First-principles data

Task: estimate the HSE06 ΔSCF on r2SCAN+rVV10 geometries result for a surface Hf atom (bonded to 4 F and O, and to N of the adsorbate; 0.1 Å above the adsorbate-free surface's top heavy atom) beside intact adsorbed Hf(NEtMe)4 on fluorinated monoclinic HfO2(-111), with 18.3 F per nm² (coverage 0.76 per nm²) (remark: its lab check passed, but had no case like this; the surface is metastable, as it has a lower form; a bond of the surface opens; less sure, as electrons probably drifted into a level that the hole pulls down; less sure for a transition metal in a compound).
Answer: XPS chemical shift of Hf 4f7/2 from the substrate component 0.46 eV